Computed values

## Ca3Mg4Si4 (Immm), (100) surface
RPBE results
remark: on the Ca side of (100), nearest to Ca and Si
dissociative adsorption barrier of gas-phase H2 (RPBE): 0.34 eV
RPBE transition-state energy for H2 dissociation: 0.34 eV

## H2N-Si(NH)-CH2-Si-F dimer structure (ε = +0.5%)
VASP (PBE, initial state) results
left-atom Si 2p core level shift: 0.09 eV
Si 2p chemical shift for the right-hand atom: 0.81 eV

## Li2URh2 (I4/mmm)
r2SCAN meta-GGA results
ΔEf: -0.37 eV atom⁻¹

## Si: the Si(001) surface with 1 C and 2 H added, and 2 Si removed, structure 93ed4d
Our DFT code (PBEsol) results
energy relative to the starting structure: -1.28 eV